Simulation summary

DFT (LDA) run on In4Ta3NbO16 (space group C2) (remark: doubtful: it includes the strain energy of another functional's geometry) finished: ΔE_mix vs. C2 InTaO4 and C2 InNbO4 = -0.719 meV atom⁻¹